PBE predicts that TiZrO4 (P-4m2) (on the lattice of HfZrO4) has a mean distance to the nearest neighbour of 2.016 Å and a mean distance from the Ti site to its 4 nearest neighbours of 1.992 Å.
PBE gives ordered InP0.5As0.5 (Cm) (+2% uniaxial strain along [100], other dimensions held) a mean distance to the nearest neighbour of 2.630 Å, a shortest distance from P to its first shell of neighbours of 2.598 Å and a longest distance from P to its first shell of neighbours of 2.630 Å.
PBEsol predicts that TiPbCSn (Pmm2) (on the lattice of TiMoCSn) has a mean distance to the nearest neighbour of 2.254 Å and a mean distance from the Pb site to its 2 nearest neighbours of 2.175 Å.
PBE gives Sc2InN3 (P-3m1) (+1.2% shear strain between [0001] and [1-100]) a mean distance to the nearest neighbour of 2.270 Å, a shortest distance from N to its first shell of neighbours of 2.241 Å and a longest distance from N to its first shell of neighbours of 2.342 Å.
PBE predicts that a sheet of Sc2SSe2 has a mean distance to the nearest neighbour of 2.635 Å, a height between the outermost atoms of 6.126 Å, a lattice constant a of 3.808 Å and a mean distance from the Sc site to its 6 nearest neighbours of 2.681 Å.
LDA predicts that ordered Zr0.5Hf0.25Ti0.25O2 (P1) (+1% biaxial strain in the (100) plane, other dimensions held) has a mean distance to the nearest neighbour of 2.008 Å, a shortest distance from Zr to its first shell of neighbours of 2.042 Å and a longest distance from Zr to its first shell of neighbours of 2.237 Å.
PBE predicts that Sr2SiCO6 (R32) (+3% biaxial strain in the (0001) plane, other dimensions held) has a mean distance to the nearest neighbour of 1.668 Å, a shortest distance from Sr to its first shell of neighbours of 2.554 Å and a longest distance from Sr to its first shell of neighbours of 2.684 Å.
PBEsol gives TaMoGeSi3 (Amm2) (+1.5% biaxial strain in the (001) plane, other dimensions held) a mean distance to the nearest neighbour of 2.661 Å, a shortest distance from Mo to its first shell of neighbours of 2.679 Å and a longest distance from Mo to its first shell of neighbours of 2.694 Å.
r²SCAN predicts that vacancy-ordered double perovskite Cs2SnCl6 (+1.5% biaxial strain in the (001) plane, other dimensions held) has a mean distance to the nearest neighbour of 2.739 Å, a shortest distance from Cl to its first shell of neighbours of 2.453 Å and a longest distance from Cl to its first shell of neighbours of 2.458 Å.
rev-vdW-DF2 gives Pb2CuO2Cl2 (I4/mmm) (on the lattice of Ca2CuO2Cl2) a mean distance to the nearest neighbour of 2.354 Å and a mean distance from the Pb site to its 4 nearest neighbours of 2.561 Å.
PBE gives BaAl2Si2 (Pnma) (-2.25% biaxial strain in the (001) plane, other dimensions held) a mean distance to the nearest neighbour of 2.651 Å, a shortest distance from Si to its first shell of neighbours of 2.478 Å and a longest distance from Si to its first shell of neighbours of 2.551 Å.
PBEsol gives NaPd3 (I4/mmm) (+3% biaxial strain in the (001) plane, other dimensions held) a mean distance to the nearest neighbour of 2.834 Å, a shortest distance from Pd to its first shell of neighbours of 2.834 Å and a longest distance from Pd to its first shell of neighbours of 2.870 Å.
PBEsol gives Li4CaN2 (I41/amd) (on the lattice of Li4SrN2) a mean distance to the nearest neighbour of 2.059 Å and a mean distance from the Ca site to its 6 nearest neighbours of 2.607 Å.
PBE+D3(BJ) gives ordered Hf0.5Zr0.5Cl4 (P2) (+1.5% shear strain between [100] and [010]) a mean distance to the nearest neighbour of 2.388 Å, a shortest distance from Zr to its first shell of neighbours of 2.320 Å and a longest distance from Zr to its first shell of neighbours of 2.680 Å.
PBEsol predicts that ordered Ge1.5Si1.5N4 (R3) (-4.5% biaxial strain in the (0001) plane, other dimensions held) has a mean distance to the nearest neighbour of 1.722 Å, a shortest distance from N to its first shell of neighbours of 1.697 Å and a longest distance from N to its first shell of neighbours of 1.811 Å.
PBEsol gives PdCdP4 (Pc) (on the lattice of PdZnP4) a mean distance to the nearest neighbour of 2.240 Å and a mean distance from the Cd site to its 5 nearest neighbours of 2.594 Å.